First-principles data

1. Si₃N₄/GaN system (polar GaN orientations), N atom (bonded to 4 Ga at 1.88 to 2.03 Å; 2.9 Å from the defect's centre; 3.2 Å into the GaN from the interface at the N face (000-1) of GaN) at interstitial H (charge +1; 5.2 Å into the GaN from the interface at the N face (000-1) of GaN) in a stack: HSE06 ΔSCF (remark: atoms' shifts narrowly missed their lab check; one small model of the interface) core-level N 1s binding-energy shift (relative to the mean line inside the GaN without the defect) 0.87 eV